Calculated properties

r2SCAN+U predicts that SrCuF₄ [No. 140] has a compression modulus of 75 GPa.